reaction MoOF4(g) + 3 HCOOH(g) → Mo(s) + 3 CO2(g) + H2O(g) + 4 HF(g)
functional: RPBE//rev-vdW-DF2
remark: this method missed its lab check, putting depositions too far uphill
electronic reaction energy: 0.91 eV
reaction free energy with each gas at 1 bar (200 °C): -1.64 eV
reaction free energy with each gas at 1 bar (300 °C): -2.15 eV
reaction free energy with each gas at 1 bar (400 °C): -2.65 eV